DFT results

Within r2SCAN-D4//ωB97X-D3(BJ), the gas-phase dissociation InMe2(OH) → InMe2 + OH (remark: not checked against measurements) is found to have a BDE(0 K) of 3.85 eV. the unimolecular gas-phase decomposition of H2NCH2CH2NH2 to NH2CH2CH2 + NH2 (parent molecule: ethylenediamine) was studied in CCSD(T)//ωB97X-D3(BJ) (remark: not checked against measurements), where its BDE(0 K) equals 3.64 eV. the gas-phase dissociation AlMe2(CH2tBu) → AlMe(CH2tBu) + CH3 was studied in PBE0-D3(BJ)//ωB97X-D3(BJ) (remark: not checked against measurements), where its BDE(0 K) equals 3.35 eV. Within PBE0-D3(BJ)//ωB97X-D3(BJ), the unimolecular gas-phase decomposition of HfCl2(OH) to HfCl2 + OH (remark: not checked against measurements) is found to have a BDE(0 K) of 5.65 eV.